Formula & Space group & System & Functional & Remark & Result \\
\hline
WMo$_2$S$_6$ & Cm, monoclinic & [010] axis strained by +1.5%, remaining dimensions unchanged & MACE-MPA-0+D3(BJ) (machine-learned potential) & - & strain energy per atom 3.526 meV per atom; tension-positive uniaxial stress 4.188 GPa \\
Ba$_3$ZrTi$_2$O$_9$ & Amm2, orthorhombic & (001) biaxial strain, ε$_∥$ = +2%, ε$_⊥$ = 0 & r²SCAN+D3(BJ)-ATM & - & strain energy per atom 12.36 meV per atom; half-trace of the in-plane stress tensor (compression negative) 6.976 GPa \\
In2GaP2As & P3m1 & +3% biaxial strain in the (10-10) plane & GGA-PBEsol & - & strain energy per atom 16.28 meV per atom; half-trace of the in-plane stress tensor (compression negative) 3.518 GPa \\
Al$_3$In & I4/mmm, tetragonal & (001)-plane biaxial strain: +2% & DFT-LDA & doubtful: the k-mesh, or the interpolation on it, may be too coarse & strain energy per atom 2.406 meV per atom; half-trace of the in-plane stress tensor (compression negative) 1.174 GPa \\
magnesium phosphide & P-3m1, trigonal & (0001)-plane biaxial strain: +0.5% & GGA-PBEsol & - & strain energy per atom 0.446 meV per atom; half-trace of the in-plane stress tensor (compression negative) 0.745 GPa \\
InGa3O6 & R3 & +1.5% biaxial strain in the (0001) plane & GFN1-xTB (tight binding) & - & strain energy per atom 3.989 meV per atom; half-trace of the in-plane stress tensor (compression negative) 3.768 GPa \\
Ge$_2$Ga$_2$Te$_5$ & R3m, rhombohedral & (0001) biaxial strain, ε$_∥$ = +1.5%, ε$_⊥$ = 0 & DFT-LDA & - & strain energy per atom 4.617 meV per atom; half-trace of the in-plane stress tensor (compression negative) 1.808 GPa \\
SrTl & Pm-3m, cubic & (001)-plane biaxial strain: -1.2% & MACE-MPA-0 (machine-learned potential) & - & strain energy per atom 1.549 meV per atom; half-trace of the in-plane stress tensor (compression negative) -0.594 GPa \\
MgBi2TiO6 & R-3 & +1% biaxial strain in the (0001) plane & GGA-PBEsol & - & strain energy per atom 1.846 meV per atom; half-trace of the in-plane stress tensor (compression negative) 2.623 GPa \\
BAlN2 & P-4m2 & -1% biaxial strain in the (001) plane & GGA-PBEsol & - & strain energy per atom 2.877 meV per atom; half-trace of the in-plane stress tensor (compression negative) -5.108 GPa \\
ZnHgSSe & R3m, rhombohedral & uniaxial strain ε = -1% along [11-20] & MACE-MPA-0 (machine-learned potential) & - & strain energy per atom 0.416 meV per atom; tension-positive uniaxial stress -0.527 GPa \\
NiAg$_3$ & P4/mmm, tetragonal & uniaxial strain ε = -0.5% along [110] & EAM (force field) & - & strain energy per atom 0.075 meV per atom; tension-positive uniaxial stress -0.297 GPa \\
Pb$_6$SeTe$_5$ & P2/m, monoclinic & applied [100]–[001] shear of +1.5% & PET-MAD-S 1.6 (machine-learned potential) & - & strain energy per atom 0.866 meV per atom; shear stress σ$_s$ 0.542 GPa \\
MgCdZn$_2$Te$_4$ & Cm, monoclinic & (001)-plane biaxial strain: -1.5% & GGA-PBEsol & - & strain energy per atom 2.862 meV per atom; half-trace of the in-plane stress tensor (compression negative) -0.953 GPa \\
Li$_2$TaNbS$_6$ & R-3, rhombohedral & uniaxial strain ε = -1% along [0001] & SevenNet-0 (machine-learned potential) & - & strain energy per atom 0.563 meV per atom; tension-positive uniaxial stress -0.928 GPa \\
CdZnSSe & P3m1, trigonal & applied [0001]–[11-20] shear of +2.25% & PET-MAD-S 1.6 (machine-learned potential) & - & strain energy per atom 0.636 meV per atom; shear stress σ$_s$ 0.381 GPa \\
Pb3ZrTi2O9 & P4mm & +3% uniaxial strain along [110], other dimensions held & SevenNet-l3i5 (machine-learned potential) & - & strain energy per atom 7.715 meV per atom; tension-positive uniaxial stress 5.552 GPa \\
Mg$_2$GeSiN$_4$ & Pc, monoclinic & uniaxial strain ε = +1.5% along [001] & SevenNet-l3i5 (machine-learned potential) & - & strain energy per atom 1.720 meV per atom; tension-positive uniaxial stress 3.220 GPa \\
Sn$_2$GeSiO$_8$ & Pmmm, orthorhombic & uniaxial strain ε = +1.6% along [100] & rigid-ion Morse (force field) & - & strain energy per atom 2.911 meV per atom; tension-positive uniaxial stress 5.518 GPa \\
andalusite (Al$_2$SiO$_5$) & - & uniaxial strain ε = +1.5% along [001] & rigid-ion Morse (force field) & - & strain energy per atom 1.924 meV per atom; tension-positive uniaxial stress 3.875 GPa \\
Cs$_2$RbF$_3$ & I4/mmm, tetragonal & (110)-plane biaxial strain: +1.2% & MACE-MPA-0 (machine-learned potential) & - & strain energy per atom 1.058 meV per atom; half-trace of the in-plane stress tensor (compression negative) 0.513 GPa \\
MoP & P-6m2 & -1% biaxial strain in the (0001) plane & PET-MAD-S 1.6 (machine-learned potential) & - & strain energy per atom 3.056 meV per atom; half-trace of the in-plane stress tensor (compression negative) -3.429 GPa \\
Pt$_3$Te$_2$ & - & sheet, under an in-plane biaxial strain of +1% & PET-OMat-S (machine-learned potential) & - & strain energy per atom 3.051 meV per atom; average in-plane stress σ$_{2D}$ (+ tensile, − compressive) 1.898 N/m \\
wurtzite cadmium telluride & P6$_3$mc, hexagonal & (0001) biaxial strain, ε$_∥$ = +1%, ε$_⊥$ = 0 & Stillinger-Weber (force field) & - & strain energy per atom 2.103 meV per atom; half-trace of the in-plane stress tensor (compression negative) 0.975 GPa \\
Ga$_2$AlP$_3$ & P3m1, trigonal & uniaxial strain ε = -2% along [0001] & GFN1-xTB (tight binding) & - & strain energy per atom 3.236 meV per atom; tension-positive uniaxial stress -2.399 GPa \\
BiSbSeTe$_2$ & - & sheet, under an in-plane biaxial strain of +1% & PET-MAD-S 1.6 (machine-learned potential) & - & strain energy per atom 1.361 meV per atom; average in-plane stress σ$_{2D}$ (+ tensile, − compressive) 0.675 N/m \\
zinc-blende SiGe & F-43m & +0.75% biaxial strain in the (001) plane & PET-MAD-S 1.6 (machine-learned potential) & - & strain energy per atom 1.025 meV per atom; half-trace of the in-plane stress tensor (compression negative) 0.980 GPa \\
wurtzite CuCl & P63mc & +2% uniaxial strain along [1-100] & GFN1-xTB (tight binding) & - & strain energy per atom 0.938 meV per atom; tension-positive uniaxial stress 0.730 GPa \\
TiNiAl$_2$ & Pmc2$_1$, orthorhombic & (100)-plane biaxial strain: +2% & PET-MAD-S 1.6 (machine-learned potential) & - & strain energy per atom 6.948 meV per atom; half-trace of the in-plane stress tensor (compression negative) 3.555 GPa \\
KBa$_4$Sb$_3$O & I4/mcm, tetragonal & (010)-plane biaxial strain: -1.5% & SevenNet-l3i5 (machine-learned potential) & - & strain energy per atom 2.169 meV per atom; half-trace of the in-plane stress tensor (compression negative) -0.621 GPa \\
orthorhombic lanthanum lutetium oxide & - & (010)-plane biaxial strain: +1.6% & MACE-MPA-0 (machine-learned potential) & - & strain energy per atom 5.968 meV per atom; half-trace of the in-plane stress tensor (compression negative) 4.011 GPa \\
Ga$_2$TeSe & P-3m1, trigonal & (0001)-plane biaxial strain: +1.2% & PBEsol+D3(BJ) & - & strain energy per atom 2.713 meV per atom; half-trace of the in-plane stress tensor (compression negative) 1.111 GPa \\